Computed values

FeSiO3 bridgmanite by DFT (r2SCAN) -> shear modulus 158 GPa, Young modulus 396 GPa; vs measured: FeSiO3 (ferrosilite): shear modulus 52 GPa (298 K, polycrystalline average)
hexagonal Sc3In [P63/mmc] by DFT (r2SCAN) -> shear modulus 43 GPa, Young modulus 106 GPa
GdRu3C [Pm-3m] by DFT (r2SCAN) -> shear modulus 130 GPa, Young modulus 327 GPa
W2ReB6 [Cmcm], no spin by DFT (PBE) -> shear modulus 261 GPa, Young modulus 615 GPa
Sc2CoGa8 [P4/mmm] by DFT (r2SCAN) -> shear modulus 53.9 GPa, Young modulus 136 GPa
PbGeO3 [P-31c] by r2SCAN+rVV10 -> shear modulus 32 GPa, Young modulus 79 GPa
CoRh2GeO6 [R3] by r2SCAN+U -> shear modulus 92.6 GPa, Young modulus 244 GPa
FeRuAl2 [I4/mmm] by DFT (r2SCAN) -> shear modulus 88 GPa, Young modulus 226 GPa
Tl3Hg3ScO3 [C2/m] by r2SCAN+rVV10 -> shear modulus 11 GPa, Young modulus 29 GPa
Y3PbB [Pm-3m] by DFT (r2SCAN) -> shear modulus 53.9 GPa, Young modulus 127 GPa
Hg2CdTe3 [R3m] by r2SCAN+rVV10 -> shear modulus 13 GPa, Young modulus 35 GPa
MgRhIn2 [Cmcm] by DFT (r2SCAN) -> shear modulus 24 GPa, Young modulus 65 GPa
CsHg3SbO6 [R-3] by r2SCAN+rVV10 -> shear modulus 14 GPa, Young modulus 36 GPa
V2CP MAX phase [P63/mmc], no spin by DFT (r2SCAN) -> shear modulus 164 GPa, Young modulus 400 GPa
Eu2FeN2H2 [I4/mmm] by DFT (r2SCAN) -> shear modulus 82 GPa, Young modulus 202 GPa
NaVN2 [P4/nmm] by r2SCAN+rVV10 -> shear modulus 49.1 GPa, Young modulus 127 GPa
PrGa2 [P6/mmm] by DFT (PBE) -> shear modulus 53.8 GPa, Young modulus 128 GPa
Cr3N2 [I4/mmm] by DFT (PBE) -> shear modulus 152 GPa, Young modulus 369 GPa
Na2(NO2)(NO3) [P1] by DFT (r2SCAN) -> shear modulus 8.3 GPa
CaGa2As2 [R-3m] by r2SCAN+rVV10 -> shear modulus 44.9 GPa, Young modulus 109 GPa
D019 MoCo3 [P63/mmc] by DFT (PBE) -> shear modulus 137 GPa, Young modulus 351 GPa
Ni5Ga6 [P4/mmm] by DFT (r2SCAN) -> shear modulus 56.6 GPa, Young modulus 152 GPa
α-CdSO4 by DFT (r2SCAN) -> shear modulus 29.2 GPa, Young modulus 77 GPa
LiScPb [P63/mmc] by DFT (r2SCAN) -> shear modulus 47 GPa, Young modulus 111 GPa